Calculated properties

Compound & Case & Theory & Remark & log10 of the Eyring rate constant per bond (s⁻¹) at 80 °C and 1 M etchant \\
\hline
Si-N bond scission by aqueous HF in Si(NH2)2F-NHSiH3 (a model cluster for Si3N4) & 2 further explicit waters, etchant at 1 mol/L, associative path & LC-ωPBE-D3(BJ)/SMD//B3LYP-D4 & this method missed its lab check; the change with temperature is unreliable; probably overstates the barrier, as another protonated group would leave first; ωB97M-V's Si-N barriers are far below those from measured etch rates & 4.2 \\
Si–H bond scission by OH⁻(aq) in the SiGe model cluster Si(GeH3)2(OH)–H & 3 further explicit waters, etchant at 1 mol/L, associative path & PBE0-D3(BJ)/SMD//B3LYP-D4 & this method missed its lab check; the change with temperature is unreliable & 3.3 \\